Compound, Symmetry, Method, Surface energy γ [J/m²]
Y2CH(10-14) slab, R-3m, DFT-PBEsol, 1.1
Hf3O(11-20) slab, R-3c, DFT-PBEsol, 2.1